C40 tungsten disilicide, (0001)-oriented surface, 11.0 Å thick by optB88-vdW (remark: doubtful: it includes the strain energy of another functional's geometry) => surface energy per unit area 1.98 J/m²
CGe$_3$ [P3m1, #156] by SCAN => near-Fermi-level density of states (DOS, window half-width ≈ 0.4 eV) 0.186 states/eV per atom
Ni2GeSi [P21/m], (010) surface, 6.8 Å film by PBE => work function 4.60 eV
GeO$_2$Sn [P4/nmm, #129], neutral $\mathrm{V_{Sn}}$, 32-atom host supercell, chemical potentials taken from the elemental phases by rVV10 => ΔE$_f$ 3.31 eV
FeGa$_2$Ge$_2$Mo [P-4m2, #115] by LDA => near-Fermi-level density of states (DOS, window half-width ≈ 0.4 eV) 0.714 states/eV per atom, spin polarization around the Fermi energy -25.64 %, largest atomic spin magnetic moment 1.541 μB
Bi3AlO6 [R3], Sn substituting for Bi (site 3 of 3), 1 in 9 by PBE => energy of substitution 0.34 eV
AlAs$_3$BIn [P3m1, #156] by PBE => near-Fermi-level density of states (DOS, window half-width ≈ 0.4 eV) 0.070 states/eV per atom
GeSi2N4 [P21/m], neutral N vacancy (site 1 of 4), 28-atom cell by PBEsol (remark: doubtful) => total spin moment per cell 0.457 μB, largest atomic spin magnetic moment 0.080 μB
Zn6S5Se [P3m1], P substituting for S (site 1 of 5), 6.67% P by LDA (remark: doubtful) => total spin moment per cell 0.268 μB, largest atomic spin magnetic moment 0.088 μB
HfS$_4$Sn [P2/m, #10] by PBE+D3(BJ) => volume 22.2 Å3/atom
B$_2$Te$_5$ [I4/m, #87] by r2SCAN => cell parameter a 7.914 angstrom, cell length c 6.150 angstrom, density 5.686 g/cm3, nearest-neighbor distance averaged over all atoms 2.392 angstrom, shortest nearest-neighbor distance 2.283 angstrom
AlAs$_3$Ga$_5$P$_3$ [P1, #1], neutral $\mathrm{Al_{P}}$ (site 3 of 3), 36-atom host supercell, chemical potentials taken from the elemental phases by r2SCAN+rVV10 (remark: doubtful: it includes the strain energy of another functional's geometry) => ΔE$_f$ 3.19 eV
α-zinc chloride, (110)-oriented surface, 8.3 Å thick by AM05 => EA 3.65 eV
S$_2$Se$_2$SnZr [P2/m, #10] by MACE-MPA-0 (machine-learned potential) (remark: doubtful: it includes the strain energy of another functional's geometry) => formation energy from the elements -0.85 eV atom⁻¹
NiO [R-3m], Sb substituting for Ni, 1 in 14 by PBEsol => cell parameter a 2.972 angstrom, cell length c 7.200 angstrom, change in average atomic volume 4.996 %
AlIn$_5$N$_6$ [P31m, #157], (10-10)-oriented surface, 5.3 Å thick by PBE => surface energy per unit area 1.39 J/m²
1T-titanium ditelluride [P-3m1, #164] by r2SCAN+D3(BJ) => cell parameter a 3.779 angstrom, cell length c 6.543 angstrom, density 6.217 g/cm3, nearest-neighbor distance averaged over all atoms 2.762 angstrom, average interlayer spacing 6.543 angstrom [lab value: a = 3.777, c = 6.498 Å (CdI2 type, X-ray diffraction), density 6.34 g/cm³ (hexagonal)]
GaAl3As3Sb [Cm], (010) surface, 8.1 Å film by PBE+D3(BJ) => ionisation energy 5.00 eV
Be$_2$CdTe$_4$Zn [Cm, #8] by PBEsol => formation energy from the elements -0.34 eV atom⁻¹
C14 ZrMn2 [P63/mmc] by PET-OMat-S (machine-learned potential) => volume 14.4 Å3/atom
C$_3$NbTa$_2$ [P-3m1, #164] by SevenNet-0 (machine-learned potential) => frequency of the lowest Γ-point optical mode (negative values denote imaginary frequencies) 78.33 cm⁻¹
AlAs$_6$Ga$_5$ [R3, #146], neutral $\mathrm{Ga_{Al}}$, 48-atom host supercell, chemical potentials taken from the elemental phases by PBE => ΔE$_f$ 0.27 eV
ScNbSi4 [Amm2], (010) surface, 5.5 Å film by PBE => surface energy per unit area 1.83 J/m²
ScInN2 [Pmn21], S substituting for N (next to 1 In and 3 Sc), 1 in 16 by r2SCAN+D3(BJ)-ATM => theoretical largest energy gap near the Fermi level 1.767 eV, theoretical energy separation between the highest filled and lowest empty states 0.000 eV
MgSeTe$_2$Zn$_2$ [Imm2, #44], (010)-oriented surface, 4.3 Å thick by PBE (remark: doubtful: it includes the strain energy of another functional's geometry) => surface energy per unit area 0.24 J/m²
C$_2$GePb$_3$ [P3m1, #156] by r2SCAN => volume 22.9 Å3/atom
Bi$_4$SSb$_4$Se$_3$Te$_8$, nanosheet by SevenNet-0+D3(BJ) (machine-learned potential) (remark: doubtful: the cell and its end members may not have kept one structure) => alloy formation energy referenced to the corresponding BiSbSeTe$_2$ and BiSbSTe$_2$ sheets 0.101 meV/atom
Al$_3$AsSb$_2$ [Cm, #8], neutral $\mathrm{V_{Sb}}$, 30-atom host supercell, chemical potentials taken from the elemental phases by r2SCAN => ΔE$_f$ 3.86 eV
Al$_3$Cu$_4$ [R-3m, #166], (11-20)-oriented surface, 5.4 Å thick by PBE => near-Fermi-level density of states (DOS, window half-width ≈ 0.2 eV) 0.415 states/eV per atom
rutile ruthenium(IV) oxide, (001)-oriented surface, 4.6 Å thick by LDA => work function 4.83 eV [lab value: RuO2 (P42/mnm): work function 5.1 eV]
C$_2$CrMo [P-3m1, #164], (10-10)-oriented surface, 4.9 Å thick by PBEsol (remark: doubtful) => nearest-neighbor distance averaged over all atoms 1.988 angstrom, slab thickness d between the centres of the outermost atoms 3.534 angstrom, shortest nearest-neighbor distance 1.942 angstrom
GdInN$_2$ [R-3m, #166] by r2SCAN => harmonic average of the effective mass of holes over crystal directions 0.610 m₀, largest atomic spin magnetic moment 6.752 μB